Calculated properties

crystal, symmetry, theory, result
CaRh₂, "P6₃/mmc, #194", r2SCAN meta-GGA, Ca-3d N(EF) per eV per Ca atom 0.13; Rh-4d N(EF) per eV per Rh atom 0.76
Ti₁₂CuSn₃, "Pmmm, #47", r2SCAN meta-GGA, Ti-3d N(EF) per eV per Ti atom 1.12; Cu-3d N(EF) per eV per Cu atom 0.10; Sn-5s N(EF) per eV per Sn atom 0.018; Sn-5p N(EF) per eV per Sn atom 0.20
LaAl₃Si₂, "P6/mmm, #191", r2SCAN meta-GGA, La-5d N(EF) per eV per La atom 0.57; La-4f N(EF) per eV per La atom 0.18; Al-3p N(EF) per eV per Al atom 0.17; Si-3p N(EF) per eV per Si atom 0.51
Ta₄NbRu, "Cmmm, #65", r2SCAN meta-GGA, Ta-5d N(EF) per eV per Ta atom 0.52; Nb-4d N(EF) per eV per Nb atom 0.93; Ru-4d N(EF) per eV per Ru atom 0.27
La₃NiIr₂Sn₃, "P6̄2m, #189", r2SCAN meta-GGA, La-5d N(EF) per eV per La atom 0.43; La-4f N(EF) per eV per La atom 0.066; Ni-3d N(EF) per eV per Ni atom 0.27; Ir-5d N(EF) per eV per Ir atom 0.42; Sn-5s N(EF) per eV per Sn atom 0.022; Sn-5p N(EF) per eV per Sn atom 0.29
K₂Hg₇, "P3̄m1, #164", r2SCAN meta-GGA, Hg-5d N(EF) per eV per Hg atom 0.005
Ba2YMg2Bi4, C2/m, r2SCAN+rVV10, Ba-5d N(EF) per eV per Ba atom 0.053; Y-4d N(EF) per eV per Y atom 0.19; Bi-6s N(EF) per eV per Bi atom 0.006; Bi-6p N(EF) per eV per Bi atom 0.18
RhPtZnAl, "F4̄3m, #216", r2SCAN meta-GGA, Rh-4d N(EF) per eV per Rh atom 0.92; Pt-5d N(EF) per eV per Pt atom 0.40; Zn-3d N(EF) per eV per Zn atom 0.007; Al-3p N(EF) per eV per Al atom 0.39
Sc₃ZrP₃, "P2₁3, #198", r2SCAN meta-GGA, Sc-3d N(EF) per eV per Sc atom 0.93; Zr-4d N(EF) per eV per Zr atom 1.35; P-3p N(EF) per eV per P atom 0.14
TiCoNi2, P4/mmm, r2SCAN meta-GGA, Ti-3d N(EF) per eV per Ti atom 0.11; Co-3d N(EF) per eV per Co atom 0.68; Ni-3d N(EF) per eV per Ni atom 0.41
NbV, "Pm3̄m, #221", r2SCAN meta-GGA, Nb-4d N(EF) per eV per Nb atom 1.25; V-3d N(EF) per eV per V atom 1.49
CaNiAgGe₂, "I4̄m2, #119", r2SCAN meta-GGA, Ca-3d N(EF) per eV per Ca atom 0.38; Ni-3d N(EF) per eV per Ni atom 0.93; Ag-4d N(EF) per eV per Ag atom 0.11; Ge-4s N(EF) per eV per Ge atom 0.044; Ge-4p N(EF) per eV per Ge atom 0.47
MoRh₄Zn₃, "P4/mmm, #123", r2SCAN meta-GGA, Mo-4d N(EF) per eV per Mo atom 1.09; Rh-4d N(EF) per eV per Rh atom 0.34; Zn-3d N(EF) per eV per Zn atom 0.008
NbNi₆Te₂, "I4mm, #107", r2SCAN meta-GGA, Nb-4d N(EF) per eV per Nb atom 0.63; Ni-3d N(EF) per eV per Ni atom 0.47; Te-5s N(EF) per eV per Te atom 0.041; Te-5p N(EF) per eV per Te atom 0.49
Pd₅AgTe, "P4/mmm, #123", r2SCAN meta-GGA, Pd-4d N(EF) per eV per Pd atom 0.28; Ag-4d N(EF) per eV per Ag atom 0.12; Te-5s N(EF) per eV per Te atom 0.048; Te-5p N(EF) per eV per Te atom 0.47
Ca₃Zn₄Si₂, "C2/m, #12", r2SCAN meta-GGA, Ca-3d N(EF) per eV per Ca atom 0.36; Zn-3d N(EF) per eV per Zn atom 0.005; Si-3p N(EF) per eV per Si atom 0.19